First-principles data

When Ta2Co2AlAs (space group Pmn21) is calculated with r²SCAN, the cell volume per atom is 15.3 Å³/atom.

We ran GGA-PBEsol on SnGeSSe (space group Pmmn, No. 59) and found that its lowest q = 0 optical phonon frequency ν_opt (minus sign if imaginary) is -102.6 cm⁻¹.

When PtCo₂CuAl₄ (space group R-3m, No. 166) is calculated with r²SCAN, the cell volume per atom is 12.4 Å³/atom.

We ran r2SCAN+D3(BJ) on Ti₂Pt₃S₅Se₅ (space group P3m1, No. 156) and found that its D(E) averaged from about 0.4 eV below to about 0.4 eV above EF is 0.228 states/eV per atom.

We ran r2SCAN+D3(BJ) on Sb₂Ga₂Se₃Te₃ (space group P2/m, No. 10) (sheared by +5.4% between the [010] and [100] axes) and found that its D(E) averaged from about 0.2 eV below to about 0.2 eV above EF is 0.327 states/eV per atom, its E_strained − E_unstrained is 7.213 meV per atom and its shear stress σs is 1.546 GPa.

We ran SevenNet-0 (machine-learned potential) on Ti₃PbO (space group Cmcm, No. 63) (remark: doubtful: it relaxed to a cell whose proportions differ from the given one's by over 8%; without LO-TO splitting) and found that its highest phonon wavenumber at q = 0 (without LO–TO splitting) is 413 cm⁻¹.

When Nb₂Br₇Cl (space group Cm, No. 8) is calculated with rVV10 (remark: doubtful), the hole effective mass (harmonic mean over directions) is 4.838 m_e.

We ran rSCAN on Tl₂MnF₄ (space group I4/mmm, No. 139) (at the lattice parameters of Cs₂MnF₄) and found that its largest local magnetic moment (spin contribution) is 4.602 μ_B.

We ran LDA on BiSbSe₃ (space group Cc, No. 9) and found that its cell volume per atom is 26.5 Å³/atom.

When Eu₂ZnH₆ (space group P-3m1, No. 164) is calculated with HSE, the net magnetization is 1.56 Bohr magnetons per atom.

We ran N12 on Bi₃As₅Te₆ (space group Pm, No. 6) (+2% equibiaxial strain in (001), other strain components zero) and found that its E_strained − E_unstrained is 5.436 meV per atom and its average in-plane stress (tensile positive) is 1.518 GPa.

When Y₂Cr₂B₃ (space group C2/m, No. 12) is calculated with AM05, the D(E) averaged from about 0.2 eV below to about 0.2 eV above EF is 0.662 states/eV per atom.

We ran PBEsol+D3(BJ) on CH₄N₂Se (space group Pmc2₁, No. 26) and found that its electron effective mass m* is 1.91 m_e.

When TaAg (space group P4/nmm, No. 129) is calculated with r2SCAN+rVV10, the calculated electronic band gap is 0.00 eV.

When La₄GeSi₃ (space group Pmm2, No. 25) (+1.5% equibiaxial strain in (001), other strain components zero) is calculated with r2SCAN+SOC, the D(E) averaged from about 0.2 eV below to about 0.2 eV above EF is 0.862 states/eV per atom.

We ran LDA on Ba₄Ca₂SnGeTe₈ (space group C2/m, No. 12) (sheared by +3% between the [001] and [010] axes) (remark: doubtful) and found that its hole effective mass (harmonic mean over directions) is 0.830 m_e.

When Hf₄O₄TeS₃ (space group I4mm, No. 107) is calculated with rev-vdW-DF2, the formation energy is -2.58 eV/atom.

We ran PBE0 on NaGaCl3Br (space group Cm) (-1.2% uniaxial strain along [010]) and found that its calculated minimum direct band gap is 6.077 eV.

When DyCr₂Fe₁₀ (space group Immm, No. 71) is calculated with GGA-PBE, the lattice parameter a is 4.661 Å, the cell length b is 8.341 Å and the c is 8.430 Å.

When Ba₂ZnPBi (space group Cmc2₁, No. 36) is calculated with PET-OMat-S (machine-learned potential) (remark: without LO-TO splitting), the highest phonon wavenumber at q = 0 (without LO–TO splitting) is 262 cm⁻¹.

We ran MEAM (force field) on Mn3Fe2Ni2 (space group Imm2) and found that its incompressibility is 157 GPa.

We ran sX-LDA on Th4N2As2SO (space group C222) and found that its calculated electronic band gap is 0.59 eV.

When V₅Ge (space group Cmmm, No. 65) (ε_biax = +1.5% in the (100) plane) is calculated with SCAN, the D(E) averaged from about 0.2 eV below to about 0.2 eV above EF is 0.869 states/eV per atom.

We ran HSE on Y3O2 (space group R-3m) and found that its cell volume per atom is 18.0 Å³/atom.